First-principles data

We ran r2SCAN on a Zn atom (bonded to 4 O; 3.63 Å from the defect) at an O vacancy holding one H (charge -1; as H on metal; the missing O was bonded to 4 Zn; nearest metals Zn at 1.1 Å, Zn at 1.6 Å, Zn at 2.2 Å, Zn at 3.2 Å and Zn at 3.3 Å) in amorphous mixed oxide of indium, gallium and zinc in the atomic proportions 1:1:4 (remark: not checked against measurements; a learned potential made the glass; metals trap two of the electrons, and in HSE06 such forms are almost never as stable as charge +1; includes a lasting rearrangement of the glass; without the cell's charged background, about 0.2 eV higher per unit of positive charge; with the core hole its sign may differ) and found that its initial-state Zn 1s core-level binding energy shift relative to the Zn average in the defect-free film is -0.25 eV and its initial-state Zn 1s core-level shift (CLS) from the same atom's binding energy in the pristine structure is -0.13 eV. When an N atom (in C6H15HfN2; bonded to 2 C and Hf) of the adsorbed product of the step O-Hf(NEtMe)3* → O-Hf(NEtMe)(NMeCHMe)* + HNEtMe (earlier: Hf(NEtMe)4 binds at O-H and loses NEtMe as HNEtMe) on α-cristobalite SiO2(101) slab with single (Q3) silanols at a coverage of 4.9 nm⁻² (coverage 0.61 per nm²) is calculated with r2SCAN+rVV10 (remark: the product may have lower forms), the shortest N–C bond length is 1.43 angstrom, the longest N–C bond is 1.47 angstrom, the N–Hf bond length is 1.94 angstrom and the z coordinate relative to the highest non-hydrogen atom of the slab without adsorbate is 2.8 angstrom. We ran r2SCAN+rVV10 on (cyclopentadienyl)tris(dimethylamido)hafnium adsorbed on a full inhibitor layer of butylamine (bound by BuNH2 + OH* → C4H10N* + H2O; 4.2 per nm²) on amorphous HfO2 surface bearing 6.7 OH groups per nm² (1.19 nm² cell) (remark: not checked against measurements; one patch of a glass that a learned potential made) and found that its non-dissociative adsorption energy (negative if bound) is -0.84 eV. When an O vacancy near the interface of orthorhombic Hf0.5Zr0.5O2(100) on amorphous SiO2 (1.8 Å into the amorphous SiO2 from interface 1, total charge 0, reaction: Si-Si + a free H atom → Si• + H-Si, or a bridge of H) is calculated with r2SCAN (remark: one path at one site in one model; an end point may not be fully relaxed; may include a change elsewhere in the stack; the path dips below its end; not checked against measurements), the reaction energy, ΔE is -0.44 eV. When gaseous As(vinyl)2⁻ (singlet, anion of: divinylarsenic) is calculated with ωB97X-D3(BJ), the As(center)–C(ligand) distance is 1.918 angstrom and the ∠C–As–C is 96 degrees. We ran HSE06 on r2SCAN geometries on an O vacancy (charge +1; the missing O was bonded to 2 In, 1 Ga and 1 Zn; nearest metals Ga at 1.9 Å, Zn at 2.4 Å, In at 2.7 Å, In at 2.8 Å and Zn at 3.4 Å) in InGaZnO4 (amorphous, low density, 4.75 g/cm³) (remark: not checked against measurements; a learned potential made the glass; this form is never the stable one in HSE06) and found that its RMS field spread σB of the whole In, Ga and H EPR hyperfine pattern about its center of gravity is 309.3 mT, its rms width of the whole ESR spectrum from In, Ga and H hyperfine coupling with the dominant nucleus omitted is 7.0 mT and its participation ratio (PR) of the spin density as a fraction of a roughly 170-atom cell is 0.037. When B substituting for the C atom at a dangling-bond site (three Si back bonds) near the interface between SiO2 and the polar faces of 4H-SiC (0.9 Å into the 4H-SiC from interface 2, the C face, (000-1), of 4H-SiC against SiO2) is calculated with HSE06 (remark: one site in one model), the net spin magnetic moment in charge state +1 is 1 μ_B, the nearest-neighbour distance of the B atom (B–Si), q = +1 is 1.922 angstrom, the intrinsic atomic orbital (IAO) partial charge of B in charge state +1 is -0.44 e and the peak single-atom spin from Hirshfeld population analysis, on B, in the +1 charge state is 0.18 μ_B. When gaseous ScCl3(NHMe2) (name: trichloro(dimethylamine)scandium) is calculated with ωB97X-D3(BJ), the zero-point vibrational energy is 2.721 eV. We ran HSE06 on r2SCAN geometries on an O atom (bonded to 2 In and 1 Ga; 3.27 Å from the defect) at interstitial H (charge -1; as H on metal; nearest metals In at 1.8 Å, Ga at 1.9 Å, Ga at 3.2 Å, In at 3.3 Å and Ga at 3.7 Å) in amorphous In-Ga oxide (In:Ga = 1:2) (remark: such values missed their lab check; a learned potential made the glass; usually not the lowest form at this charge) and found that its ¹⁷O quadrupolar coupling constant C_Q is 5.32 MHz. When an ordered monolayer of the thiol C18H38S (R-SH → RS* + H*, R = octadecyl, H* on a surface anion) on bare rutile TiO2(110) (3.49 molecules per nm², 2 per cell) is calculated with rev-vdW-DF2 (remark: not checked against measurements; sensitive to the slab's thickness; protons moved, so the layer isn't quite the equation's product), the per-molecule reaction energy ΔEr (from the uncoated surface and gaseous reactant, ΔEr < 0 favorable) is -2.31 eV and the monolayer formation energy per unit area from the uncoated surface and the gas (negative if favourable) is -8.1 eV/nm². We ran r2SCAN with half a core hole on the O atom (of those within 4 Å) whose 1s level changes most at an O vacancy (charge +2) in amorphous mixed oxide of indium, gallium and zinc in the atomic proportions 5:1:6 (remark: such values missed their lab check; a learned potential made the glass; some sites aren't minima in HSE06; some sites include a lasting rearrangement of the glass) and found that its O K-edge absorption centroid (528–548 eV, 1 eV broadening, calibrated to the measured ZnO peak, maximum over 16 sites) is 539.11 eV, its 1-sigma spread of the intensity-weighted mean energy of the O K-edge absorption over 16 sites is 0.32 eV, its E_onset(defect) − E_onset(defect-free) for the O K edge of the same atom, averaged over 16 sites is -0.48 eV, its ΔE_onset (O K-edge XAS, same atom with defect minus without, min over 16 sites) is -1.03 eV, its shift of the O K-edge absorption threshold with respect to the same atom in the absence of the defect, maximum across 16 sites is -0.04 eV and its site-to-site variation in the shift of the oxygen K-edge onset (1σ, 16 sites) is 0.31 eV. We ran transition-state theory on r2SCAN-D4//PBE0-D3(BJ) on the gas-phase reaction Y(OEt)3 → YH(OEt)2 + MeCHO (remark: not checked against measurements; the saddle lies below the separated products) and found that its base-10 logarithm of the high-pressure limiting rate constant (in s⁻¹) at 200 °C is -8.2, its base-10 logarithm of the high-pressure limiting rate constant (in s⁻¹) at 300 °C is -3.4 and its base-10 logarithm of the high-pressure limiting rate constant (in s⁻¹) at 400 °C is 0.0. When ZnO (wurtzite), Cd content 8.33% of cation sites (stress-free, one quasi-random Zn44Cd4O48 cell, uniform polarization reversal through the layered hexagonal structure) is calculated with LDA (remark: the same calculation in r2SCAN+rVV10 missed its lab check; real films switch at far lower fields), the intrinsic coercive field from the maximum slope of the switching path, forward is 19.6 MV/cm and the theoretical intrinsic coercivity from the steepest slope of the polarization-reversal path, backward is 19.6 MV/cm. When the reaction N-H* + HfCl4 → N-HfCl3* + HCl on amorphous Si3N4 with 4.3 × 10¹⁴ F/cm² and 4.3 × 10¹⁴ NH/cm² (1.16 nm² cell) is calculated with optB88-vdW//r2SCAN+rVV10 (remark: r2SCAN+rVV10 missed its lab check on barriers; its edge-sharing tetrahedra may be unusually reactive; one patch of a glass that a learned potential made; the slab has a lower form), the activation barrier relative to the adsorbed state is 1.15 eV and the transition-state energy referenced to the reactants at infinite separation is 0.16 eV. When CH3 on θ = 0.25 ML O (hcp hollows, 2×2) on Ru(0001) (coverage 0.99 per nm², intact) is calculated with r2SCAN+rVV10, the min. d(C–Ru), adsorbate C to surface Ru is 2.29 angstrom, the min. d(H–Ru), adsorbate H to surface Ru is 2.00 angstrom and the largest Δr(C–H) upon adsorption is 0.061 angstrom. We ran PBEsol on tetragonal (P42/nmc) ZrO2 with Gd on 6.25% of the cation sites and compensating vacancies on 1.56% of the O sites (clamped to the polar phase's (111) plane at +3% biaxial strain, in its own lowest orientation, one quasi-random Zr30Gd2O63 cell) (remark: the same calculation in r2SCAN+rVV10 missed its lab check; the tetragonal cell is distorted, and is tetragonal only on average) and found that its relative phase energy with the monoclinic film taken as zero is 16.9 meV per formula unit. When NHN(ads) on W(110) is calculated with r2SCAN+rVV10//rev-vdW-DF2 (remark: the same calculation in rev-vdW-DF2 missed its lab check), the formation energy ΔEf with respect to gaseous NH3 and H2 is -0.39 eV. When the F-loss channel forming BiF3⁻ in DEA to gaseous BiF4 is calculated with PBE0-D3(BJ)//ωB97X-D3(BJ) (remark: not checked against measurements), the minimum energy thermochemically required for the reaction at 0 K is -0.53 eV. We ran r2SCAN+rVV10 on the etch step (*Si)SiH2Cl + H(g) → *Si• + SiH3Cl(g) (H• breaking the last Si-Si back bond) on Si(111) with every top Si atom bearing a single H (1.15 nm² cell) and found that its change in zero-point energy on adsorption, before reaction is 0.02 eV and its ZPE correction to the reaction energy (separated reactants → separated products) is 0.18 eV. When V_O defect in the interface region of Si4O5N2 on Si(001) (1.9 Å into the amorphous Si4O5N2 from interface 1, total charge +1, reaction: Si-H-Si → Si-Si + H on a nearby anion) is calculated with r2SCAN (remark: one path at one site in one model; only H's modes are counted; not checked against measurements), the ZPE correction to the forward barrier (H) is -0.059 eV, the ZPE correction to the forward barrier (D) is -0.041 eV, the zero-point energy correction to the reverse barrier for hydrogen is -0.161 eV, the ZPE correction to the reverse activation energy (D) is -0.114 eV, the zero-point energy contribution to ΔE of reaction, with hydrogen is 0.103 eV and the ZPE correction to ΔE_rxn with D in place of H is 0.073 eV. When In,Nb-codoped polar orthorhombic HfO2 (Pca2₁) with 12.5% In and 12.5% Nb on the cation sites (stress-free, one quasi-random Hf24In4Nb4O64 cell) is calculated with HSE06, the mean static k value at fixed strain is 23.5, the static k value along the long a-axis at fixed strain is 19.9, the b-axis static k value at fixed strain is 25.6 and the ε33^S (static, polar axis c) is 24.9. When a Zn atom (bonded to 4 O and 1 H; to 4 O without the defect; 1.91 Å from the defect) at an O vacancy holding two H (charge 0; as two H on metals; the missing O was bonded to 2 In and 1 Zn; nearest metals Zn at 1.9 Å, In at 2.0 Å, In at 2.1 Å, In at 3.1 Å and In at 3.4 Å) in non-crystalline In-Zn oxide of metal composition In:Zn = 1:1 is calculated with HSE06 on r2SCAN geometries (remark: such values missed their lab check; a learned potential made the glass; includes a lasting rearrangement of the glass), the zinc-67 quadrupolar coupling C_Q is -14.7 MHz. We ran ωB97M-V/SMD//B3LYP-D4 on the aqueous cleavage of the Si-O bond of Si(C3H7)(OH)2-OSiH3 (a cluster model of a low-k film or a silane's monolayer) by F⁻ (3 further explicit waters, etchant at 1 mol/L, associative path) (remark: this method missed its lab check) and found that its Δ‡G at 25 °C (greatest increase from the reactants or any preceding local minimum) is 65.8 kJ/mol, its per-bond log10 TST rate (rate in s⁻¹) for 1 M etchant at T = 25 °C is 1.3 and its log_10 of the per-bond second-order Eyring rate constant (M⁻¹ s⁻¹) at 25 °C in the dilute limit is 1.3. We ran scalar-relativistic CCSD(T) on an isolated neutral As–La atom pair (lowest electronic state found, relative to the separate atoms) (remark: not checked against measurements) and found that its E_int at R = 1.5 Å is 29.74 eV, its E_int at R = 1.6 Å is 18.92 eV, its E_int at R = 1.8 Å is 6.393 eV, its E_int at R = 2 Å is 0.502 eV and its E_int at R = 2.2 Å is -2.122 eV. We ran r2SCAN-D4//PBE0-D3(BJ) on the gas-phase reaction Ta(vinyl)F4 → TaF4 + vinyl (remark: not checked against measurements) and found that its ΔH_diss(298 K) of the bond is 311.8 kJ/mol. When CHF3 adsorbed on Si0.5Ge0.5(100)-(2×1), with one Cl on each dimer atom (coverage 0.82 per nm², intact) is calculated with HSE06-D3//r2SCAN+rVV10 (remark: not checked against measurements; one random arrangement of the alloy), the adsorption energy E_ads (negative = exothermic) is -0.15 eV. When the reaction C2H5O* → C2H4 + OH* at a full inhibitor layer of ethanol (bound by EtOH + OH* → C2H5O* + H2O; 3.4 per nm²) on a-MoO3 with 4.1 OH/nm² (Mo native oxide model) (1.46 nm² cell) is calculated with ωB97M-V//r2SCAN+rVV10 (remark: r2SCAN+rVV10 missed its lab check on layers' densities and losses; from a constrained structure, not a true saddle; one patch of a glass that a learned potential made), the energy barrier to reaction is 1.83 eV. We ran LAK + Landauer transport on the asymmetric 43.2° grain boundary (5 -8 4)/(-10 -2 1) (Σ35) in bcc Mo (remark: the same calculation in r2SCAN missed its lab check) and found that its area-normalized resistance is 0.999 fΩ m², its mean electron reflection probability for incidence from the (5 -8 4) grain is 53.3 %, its mean electron reflection probability for incidence from the (-10 -2 1) grain is 54.7 % and its conductance per area from the Landauer formula is 0.5409 ×10¹⁵ S/m². We ran r2SCAN on Mn impurity in the Σ5 (001) twist GB of fcc Rh (substituting on the most open Rh site, one solute atom per 0.72 nm²) (remark: this method missed its lab check) and found that its impurity segregation energy with respect to the substitutional position in bulk Rh (negative = attractive) is -0.17 eV. We ran HSE06 on indium at the aluminum position in B3 AlP (neutral) and found that its onsite force constant Φii of the indium atom along any direction is 10.4 eV/Å². When interstitial Ru in Nb [Im-3m] is calculated with RPBE on r2SCAN geometries (remark: not checked against measurements), the E_sol(Ru) vs. bulk Ru is 2.42 eV. When La- and F-doped o-HfO2 (Pca2₁), La on 12.5% of cation sites and F on 6.25% of anion sites (stress-free, one quasi-random Hf28La4O60F4 cell) is calculated with r2SCAN+rVV10, the V per cation is 34.83 Å3 and the average anion off-centering along the polar direction, relative to the fluorite sites is 0.270 angstrom.